DFT results

Task: estimate the HLE17 result for Ti3FeIr2 (P4/mmm).
Answer: density of states within about 0.2 eV of the Fermi level 0.991 states/eV per atom

Q: What does r²SCAN give for substitutional Fe on the Mg site in NiAs-type magnesium telluride (P6₃/mmc) (substitution level 1/36)?
A: The net spin moment of the cell is 4 μB and the largest spin moment on one atom is 3.516 μB.

Q: What does HISS give for cesium cerium copper sulfide (CsCeCuS₃) (Cmcm)?
A: The calculated widest gap near the Fermi level is 2.299 eV and the calculated gap between filled and empty levels is 2.299 eV.

Q: What does r²SCAN+rVV10 give for substitutional Bi on the S site (next to 3 Mo) in ordered W₀.₂₅Mo₀.₇₅STe (P6̄m2) (substitution level 1/16) (remark: doubtful)?
A: The net spin moment of the cell is 0.215 μB and the largest spin moment on one atom is 0.044 μB.